{"formula": "Si–Si bond cleavage by water in the Si cluster model SiF3-SiH2F in the aqueous phase", "case": "pure water, 3 explicit water molecules added, via the associative pathway", "xc": "ωB97M-V/C-PCM//B3LYP-D4", "remark": "this method missed its lab check", "Gibbs free energy of activation ΔG‡ at 25 °C for the greatest climb from the reactants or any previously reached minimum [kJ/mol]": 92.4, "log10 k (Eyring, per bond, k in s⁻¹, 25 °C, pure water)": -3.4}
{"formula": "the reaction Pt(acac)2* + O* → Pt(acac)* + CH3C(O)2CHC(CH3)O* on Pt(111)", "case": "acac: acetylacetonate", "xc": "r²SCAN+rVV10//rev-vdW-DF2", "remark": "the same calculation in rev-vdW-DF2 missed its lab check; the saddle is only one stage's, and another may be higher; DFT didn't follow the whole path", "activation energy Ea (reference: reactants adsorbed separately) [eV]": 1.72}
{"formula": "free-standing (010) slab of antipolar orthorhombic (Pbca) HfO2 with 6 cation layers", "case": "HF adsorbed on both surfaces at 2 per 50 Å² each, indexed to lattice parameters 10.0, 5.2 and 5.0 Å", "xc": "r²SCAN+rVV10", "remark": "not checked against measurements", "layer-averaged bond length for cation layer 1 (layer 1 outermost, both faces averaged) [Å]": 2.096, "layer-averaged bond length for cation layer 2 (layer 1 outermost, both faces averaged) [Å]": 2.131, "layer-averaged bond length for cation layer 3 (layer 1 outermost, both faces averaged) [Å]": 2.132}
{"formula": "iridium (6 5 0) surface", "sg": "Fm-3m, No. 225", "case": "vicinal to (110), no surface reconstruction", "xc": "DFT-PBEsol", "remark": "not checked against measurements", "surface energy σ [J/m²]": 3.41}
{"formula": "(0001) surface of GaN with an F : top-Ga ratio of 3 : 4, loaded with 3.8 HF/nm²", "case": "removal of one surface atom as NH3(g), 1.05 nm² surface cell", "xc": "r²SCAN+rVV10", "remark": "not checked against measurements; a rebuilt layer, which a real surface needn't reach; an upper bound; the polar slab has an unscreened field", "energy cost of removal at the easiest site found, with any ligands abstracted from the surface [eV]": 2.17}
{"formula": "rock salt magnesium monoxide", "case": "As at the O position, defect charge +1, spin magnetic moment 2 μB", "xc": "r²SCAN + T-matrix", "remark": "not checked against measurements; the defect's scattering is probably a little low; a charged defect's resonance can depend on the cell's size; leaves out scattering by the defect's spin or reorientation", "f_res,min from the phonon scattering phase shifts, sharp or broad resonance [THz]": 3.9}
{"formula": "theta-aluminium oxide", "case": "Ga at the Al position adjacent to Mg at the Al position, charge +1, spin 1, on the Al site with 4 O at a mean 1.77 Å and the Al site with 6 O at a mean 1.93 Å, about C1 symmetry", "xc": "DD-PBE0 on HSE06 geometries", "total spin population on the Al atoms [electrons]": -0.03, "total spin population on the Ga atoms [electrons]": 0.00, "total spin population on the Mg atoms [electrons]": -0.01, "total spin population on the O atoms [electrons]": 2.03}
{"formula": "the aqueous cleavage of the Si-O bond of Si(OH)2F-OSi(OH)3 (a cluster model of SiO2) by HF", "case": "6 further explicit waters, etchant at 1 mol/L, associative path", "xc": "ωB97M-V/C-PCM//B3LYP-D4", "remark": "this method missed its lab check", "ΔG of the product complex vs. separated reactants (25 °C) [kJ/mol]": 16.8}
{"formula": "one-electron reduction of [WOF2(OH)(H2O)2] to [WF2(OH)2(H2O)2] in water with uptake of one H⁺", "xc": "PBE0-D3(BJ)/SMD//B3LYP-D4 with 12 explicit outer waters", "remark": "the method's mean absolute error on like measurements is 0.19 V", "standard reduction potential E° versus the standard hydrogen electrode [V]": -0.77}
{"formula": "amorphous In-Ga-Zn oxide (In:Ga:Zn = 1:4:1)", "case": "O atom (bonded to 1 In, 1 Ga and 1 Zn; 3.89 Å from the defect) at an O vacancy (charge +2; the missing O was bonded to 1 In and 2 Ga; nearest metals Ga at 2.1 Å, In at 2.1 Å, Ga at 2.6 Å, Ga at 3.0 Å and In at 3.5 Å)", "xc": "HSE06 on r²SCAN geometries", "remark": "such values missed their lab check; a learned potential made the glass", "¹⁷O quadrupolar coupling constant C_Q [MHz]": 5.08}
{"formula": "titanium disilicide", "sg": "Fddd, No. 70", "case": "Ar bound to the Ti vacancy, Ar coordinated by 4 Ti and 10 Si, one Si displaced from its lattice site onto the Ti sublattice", "xc": "DFT (r2SCAN)", "partial charge on argon from Bader analysis [e]": -0.21, "Ar Bader volume [Å^3]": 16.0}
{"formula": "gas-phase dissociative ionization e⁻ + Ti(OMe)4(OMe2) → Ti(OMe)4 + Me2O⁺ + 2 e⁻", "xc": "B2GP-PLYP-D3(BJ)//ωB97X-D3(BJ)", "remark": "not checked against measurements", "thermodynamic threshold energy at 0 K [eV]": 10.21}
{"formula": "amorphous phase of In-Ga-Zn-O with 3:1:1 cation stoichiometry", "case": "O atom (bonded to 1 In and 2 Ga; to 2 In and 2 Ga without the defect; 3.76 Å from the defect) at interstitial H (charge -1; as a hydroxyl; nearest metals Ga at 2.5 Å, In at 2.6 Å, In at 2.6 Å, Ga at 2.6 Å and In at 3.1 Å)", "xc": "DFT (r2SCAN)", "remark": "not checked against measurements; a learned potential made the glass; metals trap two of the electrons, and in HSE06 such forms are almost never as stable as charge +1; without the cell's charged background, about 0.2 eV higher per unit of positive charge; with the core hole its sign may differ", "ΔEB(O 1s, initial state) with respect to the pristine-film O average [eV]": 0.66, "initial-state O 1s core-level binding energy shift relative to the same atom in the defect-free structure [eV]": 0.10}
{"formula": "initially bare Si(111), with adatoms and rest atoms (2×2), after adsorbing 2.6 I per nm²", "case": "1.53 nm² cell", "xc": "HSE06//r²SCAN+rVV10", "remark": "a rebuilt layer, which a real surface needn't reach; r2SCAN+rVV10 missed its lab check on level shifts", "modification-induced vacuum level shift, measured against the potential deep inside the slab [eV]": 0.24}
{"formula": "hafnium zirconate", "sg": "Pc, No. 7", "case": "Mg at the Hf position adjacent to N at the O position, polar orthorhombic phase, Hf and Zr in alternate (001) planes, charge +2, spin 1/2, on the O site with 2 Hf and 1 Zr at a mean 2.11 Å, about C1 symmetry, nucleus: O with 1 N at 1.36 Å, 2 Zr at 2.25 to 2.40 Å and 1 Mg at 2.33 Å, 1.36 Å from the atom with the most spin", "xc": "r²SCAN on HSE06 geometries", "remark": "in a test radical the isotropic part was over 25% off the all-electron value", "isotropic hyperfine parameter a for ¹⁷O [MHz]": -25.0, "¹⁷O dipolar hyperfine coupling T (A∥ = a_iso + 2T) [MHz]": -24.6}
{"formula": "amorphous phase of In-Ga-Zn-O with 2:3:1 cation stoichiometry", "case": "O atom (bonded to 2 In and 1 Ga; 3.09 Å from the defect) at interstitial H (charge +1; as a hydroxyl; nearest metals Ga at 2.5 Å, In at 2.6 Å, Ga at 2.7 Å, In at 2.9 Å and Ga at 2.9 Å)", "xc": "DFT (r2SCAN)", "remark": "not checked against measurements; a learned potential made the glass; without the cell's charged background, about 0.2 eV higher per unit of positive charge; with the core hole its sign may differ", "ΔEB(O 1s, initial state) with respect to the pristine-film O average [eV]": -0.22, "initial-state O 1s core-level binding energy shift relative to the same atom in the defect-free structure [eV]": -0.01}
{"formula": "wet-etch step in which liquid water breaks the Si-H bond of the silicon model cluster Si(SiH3)3-H", "case": "pure water, 4 explicit water molecules added, via the associative pathway", "xc": "r²SCAN-D4/SMD//B3LYP-D4", "remark": "this method missed its lab check", "reactant-complex free energy at 25 °C, referenced to the free reactants [kJ/mol]": 25.2, "ΔG‡(TS1) relative to separated reactants (Si–O formation + 2 H transfers, 25 °C) [kJ/mol]": 107.6, "free energy ΔG of the reaction intermediate referenced to infinitely separated reactants (adduct, 25 °C) [kJ/mol]": 110.3, "ΔG(separated reactants → TS2) at 25 °C (2 H transfers with Si–H bond breaking) [kJ/mol]": 111.1, "ΔG of the product complex vs. separated reactants (25 °C) [kJ/mol]": -19.8}
{"formula": "clean rutile TiO2(110)", "case": "ordered monolayer of the carboxylic acid C7H6O2 (R-COOH → RCOO* + H*, R = phenyl, H* on a surface anion), molecules packed at 3.49 per nm², 2 to a cell", "xc": "rev-vdW-DF2", "remark": "this kind of calculation missed its lab check; sensitive to the slab's thickness", "film thickness from the topmost atom of the uncoated substrate to the topmost atom of the monolayer, ignoring hydrogen [Å]": 5.4}
{"formula": "germanium-I", "case": "substitutional B impurity adjacent to a substitutional S impurity, at the measured lattice, charge 0, spin 1/2, about Cs symmetry, nucleus: Ge with 4 Ge at 2.44 to 2.45 Å, 3.94 Å from the atom with the most spin, mean of 2 alike", "xc": "hybrid DFT (HSE06)", "local spin population from Voronoi analysis [electrons]": 0.028, "s contribution to the site's PAW-sphere spin magnetisation [electrons]": 0.004, "p-orbital spin population in the atom's PAW sphere [electrons]": 0.009, "Nd↑ − Nd↓ in the atom's PAW sphere [electrons]": 0.002}
{"formula": "uncovered InP(110)", "case": "band of the rock of CH3 bonded to N (the higher in wavenumber of 2 such; one mode per cell) at the reacting site after the step SiMe3(NMe2) → SiMe3* + NMe2*, cell area 1.5 nm²", "xc": "r²SCAN+rVV10", "remark": "the product may have lower forms", "relative contribution of the named vibration to the band [%]": 75}
{"formula": "bilayer of BiTeCl (Te-Bi-Cl from the bottom) sliding from AbC AbC to AbC BcA stacking", "case": "site order: bottom to top, uppercase = anion", "xc": "DFT (LDA)", "remark": "not checked against measurements", "peak interlayer shear stress out of AbC AbC stacking [MPa]": 356}
{"formula": "transition state of the gas-phase abstraction Co(tmeda)Cl2 + O → Co(CH3N(CH2)CH2CH2N(CH3)CH3)Cl2 + OH", "case": "quartet path; tmeda: tetramethylethylenediamine", "xc": "ωB97X-D3(BJ)", "length of the C-H bond being cleaved [Å]": 1.32, "Mayer bond order of the breaking C–H bond": 0.53, "interatomic distance R(O-H) of the incipient bond [Å]": 1.17, "forming-bond O-H Mayer BO": 0.51}
{"formula": "aqueous HF + H3O⁺ attack breaking the Si-O bond of Si(CH2OH)(OH)2-OSiH3 (cluster model of a low-k dielectric film or a silane monolayer)", "case": "associative reaction path, 1 M etchant as a preformed complex, 3 added explicit waters", "xc": "r²SCAN-D4/SMD//B3LYP-D4", "remark": "this method missed its lab check; in ωB97M-V/SMD it lies below a neighboring minimum, so is no barrier from that side", "ΔG(separated reactants → TS2) at 25 °C (H transfer) [kJ/mol]": 31.3, "Gibbs free energy of TS3 (Si-O bond cleavage) relative to the separated reactants at 25 °C [kJ/mol]": 25.3}
{"formula": "bulk crystalline MgF2", "sg": "P42/mnm", "case": "etch reaction MgF2(s) + 2 N2H4(g) → MgF2(N2H4)2(g)", "xc": "RPBE//r²SCAN+rVV10", "remark": "only r2SCAN+rVV10 has a lab check's verdict", "overall reaction energy per atom removed [eV]": 1.10}
{"formula": "rhombohedral BaTiO3", "sg": "R3m", "case": "P on O's site", "xc": "r²SCAN with HSE06 band edges", "remark": "the host's gap is unsure; this method missed its lab check", "(3+/1-) thermodynamic transition level above the valence band edge [eV]": 2.69, "(3+/1-) thermodynamic transition level below the conduction band edge [eV]": 1.27}
{"formula": "amorphous gallium-zinc oxide (5:1 Ga:Zn)", "case": "Ga atom (bonded to 5 O; 3.44 Å from the defect) at an O vacancy (charge 0; the missing O was bonded to 3 Ga; nearest metals Ga at 1.5 Å, Ga at 1.5 Å, Ga at 2.0 Å, Ga at 3.2 Å and Zn at 3.3 Å)", "xc": "HSE06 on r²SCAN geometries", "remark": "such values missed their lab check; a learned potential made the glass", "⁷¹Ga C_Q [MHz]": 26.9}
{"formula": "α-cristobalite SiO2(101) with 4.9 single silanols per nm²", "case": "gain peak (mostly the O-H stretch of hydrogen-bonded OH bonded to Si; the lower in wavenumber of 2 such) in the infrared difference spectrum (after less before, reacting groups only, field normal to the surface, 20 cm-1 line width) of the step O-HfCl3* + HCOOH → O-HfCl2(O2CH)* + HCl (earlier: HfCl4 binds at O-H and loses Cl as HCl), 1.6 nm² cell", "xc": "r²SCAN+rVV10", "remark": "such values missed their lab check in r2SCAN+rVV10; the product may have lower forms", "ν̃_harm [cm-1]": 3611}
{"formula": "hafnon (hafnium(IV) silicate)", "case": "Sc at the Hf position, charge -1, atom: Hf with 8 O at 2.07 to 2.29 Å, 3.6 Å from the defect", "xc": "HSE06 ΔSCF on r²SCAN geometries", "remark": "such values missed their lab check, which had only other elements; the frozen core may make Hf's shifts 10 to 20% too large", "Hf 4f binding energy shift with respect to the pristine bulk [eV]": -0.37}
{"formula": "wurtzite AlN", "sg": "P63mc", "case": "Cr on Al's site, charge 0, spin 3/2, about Cs symmetry, nucleus: Al with 4 N at 1.88 to 1.90 Å, 3.03 Å from the atom with the most spin, mean of 2 alike", "xc": "PBEsol on HSE06 geometries", "remark": "the isotropic part lacks core polarization", "²⁷Al Fermi contact coupling A_iso [MHz]": 5.21, "²⁷Al dipolar hyperfine coupling b (A∥ = a_iso + 2b) [MHz]": 0.76}
{"formula": "bare TiN(100)", "case": "surface Ti atom (bonded to H and 5 N, and to B of the adsorbate; 0.1 Å below the adsorbate-free surface's top heavy atom; one of 2 alike) beside intact adsorbed BH3, coverage 0.86 per nm²", "xc": "r²SCAN on r²SCAN+rVV10 geometries", "initial-state Bader charge of Ti (no core hole) [e]": 1.82, "Ti Bader charge (core-hole state, incl. hole charge) [e]": 1.45}
{"formula": "amorphous indium-gallium oxide (1:1 In:Ga)", "case": "O atom (neighbours Ga at 1.96 Å (which has 4 O), Ga at 2.00 Å (4 O), In at 2.15 Å (5 O), In at 2.23 Å (6 O); 2.98 Å from the defect) at an O vacancy (charge +2; the missing O was bonded to 1 In and 2 Ga; nearest metals In at 2.2 Å, Ga at 2.4 Å, Ga at 2.8 Å, In at 2.9 Å and In at 3.4 Å)", "xc": "HSE06 on r²SCAN geometries", "remark": "such values missed their lab check; a learned potential made the glass; includes a lasting rearrangement of the glass", "¹⁷O quadrupolar coupling constant C_Q [MHz]": 1.64, "quadrupolar asymmetry": 0.43}
{"formula": "initially bare 4H-SiC(11-20), after adsorbing 29.8 O per nm²", "case": "removal of one surface atom as SiO(g), 1.07 nm² cell", "xc": "HSE06//r²SCAN+rVV10", "remark": "not checked against measurements; a rebuilt layer, which a real surface needn't reach; an upper bound", "energy cost of removal at the easiest site found, with any ligands abstracted from the surface [eV]": 5.93}